DFT results

W2NbS4Te2 (space group Cm), two-dimensional structure, 1 monolayer | HSEsol | electronic density of states near the Fermi level (within about 0.2 eV): 0.258 states/eV per atom
NiThSi(110) surface (space group I4_1md), t_film = 5.7 Å | DFT (PBEsol) | electronic density of states near the Fermi level (within about 0.2 eV): 0.936 states/eV per atom